Computed values

Formula & Case & Functional & Remark & Result \\
\hline
the reaction ZnCl* + H* → Zn* + HCl* on Rh(111) & - & harmonic transition-state theory on RPBE//rev-vdW-DF2 & no saddle, and the path may rise further & log10(k$_f$/s⁻¹) at 200 °C, per site at unit coverages -2.9; log10(k$_f$/s⁻¹) at 300 °C, per site at unit coverages 0.1; log10(k$_f$/s⁻¹) at 400 °C, per site at unit coverages 2.1; log10 of the reverse rate constant in s⁻¹ at 300 °C, per site at unit coverages 13.0 \\
the reaction SiCl2F* → SiCl2* + F* on Ru/Si-terminated CsCl-type RuSi(110) & - & harmonic transition-state theory on r2SCAN+rVV10//rev-vdW-DF2 & the same calculation in rev-vdW-DF2 missed its lab check on barriers & log10 k$_{fwd}$ (s⁻¹) at 200 °C -0.6; log10 k$_{fwd}$ (s⁻¹) at 300 °C 1.7; log10 k$_{fwd}$ (s⁻¹) at 400 °C 3.3; log10 of the reverse rate constant in s⁻¹ at 300 °C, per site at unit coverages 8.8 \\
cyclo[C(CHCH)CCCHCH]_ad + O_ad → cyclo[C(CHC)CCCHCH]_ad + OH_ad on the (10$\bar{1}$5) surface of Ru & - & harmonic transition-state theory on RPBE//rev-vdW-DF2 & - & log10(k$_f$/s⁻¹) at 200 °C, per site at unit coverages -0.9; log10(k$_f$/s⁻¹) at 300 °C, per site at unit coverages 1.6; log10(k$_f$/s⁻¹) at 400 °C, per site at unit coverages 3.4; log10 of the reverse rate constant in s⁻¹ at 300 °C, per site at unit coverages 1.1 \\
reaction CO$_2$* → CO* + O* on Mo(110) precovered with 10.7 CO per nm² & 1.12 nm² surface supercell & harmonic transition-state theory on optB88-vdW//rev-vdW-DF2 & the same calculation in rev-vdW-DF2 missed its lab check on clean surfaces' barriers; the saddle is mainly another motion than the bond's breaking & log10 k$_{fwd}$ (s⁻¹) at 200 °C 4.9; log10 k$_{fwd}$ (s⁻¹) at 300 °C 5.8; log10 k$_{fwd}$ (s⁻¹) at 400 °C 6.5; log10 of the reverse rate constant in s⁻¹ at 300 °C, per site at unit coverages 0.3 \\
the reaction AlH2(acac)* → AlH(acac)* + H* on Al/Rh-terminated RhAl(110) & acac: acetylacetonate & harmonic transition-state theory on r2SCAN+rVV10//rev-vdW-DF2 & the same calculation in rev-vdW-DF2 missed its lab check on barriers & log10 k$_{fwd}$ (s⁻¹) at 200 °C 12.9; log10 k$_{fwd}$ (s⁻¹) at 300 °C 13.0; log10 k$_{fwd}$ (s⁻¹) at 400 °C 13.0; log10 of the reverse rate constant in s⁻¹ at 300 °C, per site at unit coverages 12.7; log10 of the reaction probability per gas-surface collision at 300 °C 0.0 \\
the reaction cyclo[CH2CH2CHCHCH]* → CpH* + H* on Cu(111) & - & harmonic transition-state theory on r2SCAN+rVV10//rev-vdW-DF2 & the same calculation in rev-vdW-DF2 missed its lab check on barriers & log10 k$_{fwd}$ (s⁻¹) at 200 °C 8.2; log10 k$_{fwd}$ (s⁻¹) at 300 °C 9.1; log10 k$_{fwd}$ (s⁻¹) at 400 °C 9.8; log10 of the reverse rate constant in s⁻¹ at 300 °C, per site at unit coverages 7.8 \\
the reaction cyclo[C(C)CHCHCHCH]* + O* → cyclo[C(C)CCHCHCH]* + OH* on Ir(211) & - & harmonic transition-state theory on optB88-vdW//rev-vdW-DF2 & the same calculation in rev-vdW-DF2 missed its lab check on barriers; the barrier may be too low, as DFT didn't follow the whole path & log10(k$_f$/s⁻¹) at 200 °C, per site at unit coverages -3.3; log10(k$_f$/s⁻¹) at 300 °C, per site at unit coverages -0.4; log10(k$_f$/s⁻¹) at 400 °C, per site at unit coverages 1.6; log10 of the reverse rate constant in s⁻¹ at 300 °C, per site at unit coverages 1.9 \\
the reaction CH3N(C)CH* → CH3NC* + CH* on Ni(111) & - & harmonic transition-state theory on optB88-vdW//rev-vdW-DF2 & the same calculation in rev-vdW-DF2 missed its lab check on barriers & log10 k$_{fwd}$ (s⁻¹) at 200 °C 9.0; log10 k$_{fwd}$ (s⁻¹) at 300 °C 9.8; log10 k$_{fwd}$ (s⁻¹) at 400 °C 10.3; log10 of the reverse rate constant in s⁻¹ at 300 °C, per site at unit coverages 0.3 \\
transfer of one H atom from adsorbed cyclo[CH$_2$CH$_2$CH$_2$CH$_2$CH$_2$CH$_2$] to the surface, giving cyclo[CH$_2$CH$_2$CH$_2$CH$_2$CH$_2$CH]*, on the silicon-terminated (110) facet of Mo$_5$Si$_3$ & - & harmonic transition-state theory on r2SCAN+rVV10//rev-vdW-DF2 & the same calculation in rev-vdW-DF2 missed its lab check on barriers; no saddle was found on the path & log10 k$_{fwd}$ (s⁻¹) at 200 °C 2.0; log10 k$_{fwd}$ (s⁻¹) at 300 °C 3.9; log10 k$_{fwd}$ (s⁻¹) at 400 °C 5.2; log10 of the reverse rate constant in s⁻¹ at 300 °C, per site at unit coverages 2.1; log10 of the reaction probability per gas-surface collision at 300 °C -7.1 \\
cleavage of CH$_3$N(C)CHCHN(CH$_2$)CH$_2$* into CH$_2$N(CH$_2$)CHCH* and CH$_3$NC* on δ-Ni$_2$Si(100) terminated by Ni (axis convention b < a < c) & - & harmonic transition-state theory on optB88-vdW//rev-vdW-DF2 & the same calculation in rev-vdW-DF2 missed its lab check on barriers & log10 k$_{fwd}$ (s⁻¹) at 200 °C 1.1; log10 k$_{fwd}$ (s⁻¹) at 300 °C 3.2; log10 k$_{fwd}$ (s⁻¹) at 400 °C 4.7; log10 of the reverse rate constant in s⁻¹ at 300 °C, per site at unit coverages -1.3 \\
SiH$_3$Br* → SiH$_3$* + Br* on the Si-terminated TaSi$_2$(10$\bar{1}$2) surface & - & harmonic transition-state theory on r2SCAN+rVV10//rev-vdW-DF2 & the same calculation in rev-vdW-DF2 missed its lab check on barriers; it probably has a faster way to split & log10 k$_{fwd}$ (s⁻¹) at 200 °C 8.7; log10 k$_{fwd}$ (s⁻¹) at 300 °C 9.2; log10 k$_{fwd}$ (s⁻¹) at 400 °C 9.6; log10 of the reverse rate constant in s⁻¹ at 300 °C, per site at unit coverages -2.0; log10 of the reaction probability per gas-surface collision at 300 °C -3.3 \\
the reaction cyclo[CCHCHCHCH]* → cyclo[CCCHCHCH]* + H* on Si-terminated C49-TiSi2(021) (axes a < c < b) & - & harmonic transition-state theory on optB88-vdW//rev-vdW-DF2 & the same calculation in rev-vdW-DF2 missed its lab check on barriers & log10 k$_{fwd}$ (s⁻¹) at 200 °C 11.3; log10 k$_{fwd}$ (s⁻¹) at 300 °C 11.6; log10 k$_{fwd}$ (s⁻¹) at 400 °C 11.8; log10 of the reverse rate constant in s⁻¹ at 300 °C, per site at unit coverages 7.9 \\